Calculated properties

rVV10 run on C8H12N4 in #2, under uniaxial strain of +1.2% in the [001] direction finished: energy relative to the unstrained cell = 0.064 meV/atom, uniaxial stress, positive in tension = 0.184 GPa
PET-OMat-S (machine-learned potential) run on BaSr2CaS4 in Cmmm, -3% biaxial strain in the (001) plane finished: energy relative to the unstrained cell = 16.23 meV/atom, mean in-plane stress, positive in tension = -3.203 GPa
N12 run on PbGe3Si14C2 in #6, ε_biax = -2% in the (100) plane finished: energy relative to the unstrained cell = 9.160 meV/atom, mean in-plane stress, positive in tension = -3.658 GPa
r2SCAN run on Sn2Ir2SeS in #7, ε_biax = +1.2% in the (010) plane finished: energy relative to the unstrained cell = 4.810 meV/atom, mean in-plane stress, positive in tension = 3.208 GPa
PET-MAD-S 1.6+D3(BJ) (machine-learned potential) run on Ga8Te3Se5 in #156, ε_biax = +1.5% in the (0001) plane finished: energy relative to the unstrained cell = 3.765 meV/atom, mean in-plane stress, positive in tension = 1.477 GPa
rev-vdW-DF2 run on SnPb2S3 in #38, -1.5% [001] uniaxial strain, lateral dimensions fixed finished: energy relative to the unstrained cell = 1.191 meV/atom, uniaxial stress, positive in tension = -0.945 GPa
Stillinger-Weber (force field) run on ZnSe in #136, ε_biax = -0.75% in the (100) plane finished: energy relative to the unstrained cell = 0.880 meV/atom, mean in-plane stress, positive in tension = -0.726 GPa
r2SCAN+SOC run on InPt2Y2 in #127, ε_biax = +3% in the (001) plane finished: energy relative to the unstrained cell = 19.24 meV/atom, mean in-plane stress, positive in tension = 4.618 GPa
PET-OMat-S (machine-learned potential) run on Pd2TiZrSi4 in #6, ε_biax = +1.5% in the (001) plane finished: energy relative to the unstrained cell = 3.741 meV/atom, mean in-plane stress, positive in tension = 2.430 GPa
PET-OMat-S (machine-learned potential) run on FeNi9Cu2 in P4/mmm, +1.2% uniaxial strain along [001] finished: energy relative to the unstrained cell = 0.676 meV/atom, uniaxial stress, positive in tension = 1.661 GPa
PBEsol run on In3Pd2Y3 in #189, ε_biax = -1.6% in the (0001) plane (remark: doubtful) finished: energy relative to the unstrained cell = 4.432 meV/atom
r2SCAN run on RbSeO2F in #11, ε_biax = -1.6% in the (001) plane finished: energy relative to the unstrained cell = 2.319 meV/atom, mean in-plane stress, positive in tension = -0.941 GPa
PBEsol run on In9AgNi5 in #157, +2% biaxial strain parallel to (0001), zero out-of-plane strain (remark: doubtful) finished: energy relative to the unstrained cell = 10.32 meV/atom
PET-OMat-S (machine-learned potential) run on InCu4Ca in #216, ε_biax = +2% in the (110) plane finished: energy relative to the unstrained cell = 5.483 meV/atom, mean in-plane stress, positive in tension = 2.662 GPa
MACE-MPA-0 (machine-learned potential) run on Pd2USi2 in #139, +3.6% biaxial strain parallel to (001), zero out-of-plane strain finished: energy relative to the unstrained cell = 35.59 meV/atom, mean in-plane stress, positive in tension = 8.455 GPa
PET-OMat-S (machine-learned potential) run on La4Ti3O12 in R-3, -0.8% biaxial strain in the (0001) plane finished: energy relative to the unstrained cell = 1.605 meV/atom, mean in-plane stress, positive in tension = -2.573 GPa